First-principles data

* VW2Si6 in C222, (001) slab, 19.3 Å thin film: LDA (remark: doubtful: it includes the strain energy of another functional's geometry) E_surf 2.45 J m⁻²
* HfCu2Si2 in I4/mmm: GGA-PBEsol formation energy from the elements -0.44 eV per atom
* MgTaPt2 in P4/mmm: MS1 (remark: doubtful: it includes the strain energy of another functional's geometry) formation energy from the elements -0.81 eV per atom
* La4AgAuSi4 in Cm: PET-OMAD-S (machine-learned potential) Voigt–Reuss–Hill shear modulus 41.09 GPa, Young's modulus (Voigt–Reuss–Hill average) 103.2 GPa, highest Γ-point phonon frequency of the simulation cell 400.1 cm⁻¹, E_mix (ref. La2AgSi2 and La2AuSi2, both C2/m) -0.710 meV per atom, VRH Poisson's ratio 0.256, longitudinal wave speed cL in a polycrystal 4.227 km/s